Simulation summary

At the DFT (PBEsol) level, Hf2WPd (P4/mmm, #123) (uniaxial [110] strain of +4.5%) (remark: without LO-TO splitting) shows a maximum zone-center phonon frequency (no LO-TO splitting) of 169 cm⁻¹. According to SevenNet-0 (machine-learned potential), Zr3CN (R32, #155) (remark: without LO-TO splitting) has a maximum zone-center phonon frequency (no LO-TO splitting) of 535 cm⁻¹. According to mBEEF, TiPtAl2 (P4/mmm) has a near-Fermi-level density of states (DOS, window half-width ≈ 0.2 eV) of 0.473 states/eV per atom and an avg. Fermi velocity v_F of 5.075 10⁵ m/s. At the DFT (r2SCAN) level, Ti5C2N3 (P-6m2, #187) shows a calculated E_gap of 0.00 eV. According to hybrid DFT (HSE06), NaAgHgGeSSe3 (P1, #1) (under biaxial strain of +2% in the (010) plane, other dimensions fixed) (remark: without LO-TO splitting) has a maximum zone-center phonon frequency (no LO-TO splitting) of 354 cm⁻¹. According to PET-OMAD-S (machine-learned potential), La2CdSi2 (Immm) has a heat of formation of -0.64 eV atom⁻¹. According to DFT (r2SCAN), TiWPtAl3 (Amm2) (-3% uniaxial strain along [010], other dimensions held) has a wavenumber of the lowest-lying optical phonon at the Brillouin zone centre (negative if imaginary) of 116.5 cm⁻¹. According to DFT (PBEsol), YScCTe (P-3m1, #164) (using the YScCSe cell parameters) has a ρ_ph(300 K) in the ab plane of 23.32 uOhm cm, a phonon-limited resistivity along the c axis at 300 K of 100.1 uOhm cm, an electron-phonon coupling constant λ of 0.213 and an electron mean free path (EMFP) at 300 K of 10.94 nm. At the r2SCAN+rVV10 level, Pb3Zn2S5 (R3m, #160) shows a V/N of 24.1 Å³ per atom. At the optPBE-vdW level, ScSCl (P-6m2, #187) shows a V/N of 27.0 Å³ per atom. According to PBEsol+DMFT, D019 Fe3Ga has a largest long-lived d-shell local moment in the paramagnetic state of 1.455 μ_B, a maximum instantaneous local moment of a d shell of 2.180 μ_B and a mass enhancement m*/m of 3.715. According to r2SCAN+SOC, Y2ZrP3 (I4/mmm, #139) ((001) biaxial strain, ε = +1%) has a V/N of 21.6 Å³ per atom.